Calculated properties

Crystal; Space group; System; Functional; Remark; Result
monoclinic Ag4 Ba3 Se6 Sr1; Cm; -; SevenNet-0 (machine-learned potential); -; formation energy -1.23 eV per atom
orthorhombic Na1 O3 Rb1 Ti1; Cmcm; -; DFT (PBEsol); -; maximum zone-centre phonon frequency ω_max of the modelled cell 801.6 cm⁻¹
inverse perovskite Sr₃SnO; -; uniaxially strained by -1.6% along [001]; DFT (PBEsol); -; minimum optical phonon frequency ω_min at the Γ point (imaginary modes negative) 82.81 cm⁻¹
monoclinic Al3 As2 Ga1 P1 Sb1; Pm; under biaxial strain of +1% in the (001) plane, other dimensions fixed; DFT (PBEsol); without LO-TO splitting; highest-frequency Γ mode without LO–TO splitting 397 cm⁻¹
Ba4SeS2Te; Pmmm; +0.5% uniaxial strain along [001]; hybrid DFT (HSE06); -; calculated min. direct gap 2.658 eV
orthorhombic Al1 Ca1 Ga1 S4; Cmcm; -; DFT (PBEsol); -; atomic volume 22.4 Å³ per atom
tetragonal In6 Ir1; P4/mmm; under 4 GPa; hybrid DFT (HSE06); -; minimum optical phonon frequency ω_min at the Γ point (imaginary modes negative) 38.95 cm⁻¹
monoclinic Al1 As1 Ga3 N1 Sb2; Pm; -; r2SCAN+D4; -; formation energy -0.21 eV per atom
tetragonal Ba1 Na2 S2; I4/mmm; -; BEEF-vdW; -; calculated min. direct gap 2.561 eV
monoclinic As1 Ga1 In3 P1 Sb2; Cm; -1.5% (001) biaxial strain; DFT (PBEsol); without LO-TO splitting; highest-frequency Γ mode without LO–TO splitting 338 cm⁻¹
hexagonal Ba1 I1 Se6 Tl1; P6̄m2; -; OFR2; doubtful; DOS within ~0.2 eV of EF 0.278 states/eV per atom
tetragonal Fe1 Hf2 Mn1 Ru4; I4/mmm; -; DFT (PBEsol); -; minimum optical phonon frequency ω_min at the Γ point (imaginary modes negative) 85.49 cm⁻¹
PCl3; P63; -; HSE06+D3; without LO-TO splitting; highest-frequency Γ mode without LO–TO splitting 516 cm⁻¹
tetragonal Cs2 F5 O1 Sb1; I4mm; -; GW (G₀W₀@r2SCAN); -; calculated bandgap 6.87 eV
orthorhombic Mo1 Nb1 S8 Ta2; Pmm2; -; TM; -; DOS within ~0.4 eV of EF 0.543 states/eV per atom
ZnO2; Pa-3; -; QSGW; -; calculated min. direct gap 6.494 eV